First-principles data

LDA predicts that a neutral tellurium antisite on the cadmium site (Te(Cd)) in CdZn3S2Te2 (space group Pm, no. 6) (32 atoms per supercell, pure elements as reference) (remark: doubtful: it includes the strain energy of another functional's geometry) has a defect formation enthalpy ΔHf of 2.15 eV.